Si, fluorine–platinum complex (F(i)–Pt(Si)), charge 0, spin 1/2, about Cs symmetry, nucleus: Si with 1 F at 1.85 Å, 1 Pt at 2.25 Å and 2 Si at 2.34 Å, 2.25 Å from the atom with the most spin
functional: r2SCAN on HSE06 geometries
remark: sensitive to the k-mesh
Voronoi atomic spin population ρ: 0.018 electrons